Simulation summary

Within LAK on r2SCAN geometries, a Zn atom (neighbours O at 1.85, 1.86 and 2.00 Å; nearest metal Ga at 3.13 Å; 4.3 Å from the defect) at interstitial H (charge 0; as H on metal; nearest metals In at 1.8 Å, Ga at 3.0 Å, Ga at 3.6 Å, Zn at 3.6 Å and Zn at 4.3 Å) in low-density non-crystalline InGaZnO4 (mass density 4.75 g/cm³) (remark: a learned potential made the glass; the structure isn't a minimum in HSE06; this form is never the stable one in HSE06) is found to have a s-projected atomic spin population (PAW sphere) of -0.003 electrons, an atomic p spin population (PAW sphere) of 0.002 electrons and a d spin density integrated over the atom's PAW sphere of 0.019 electrons.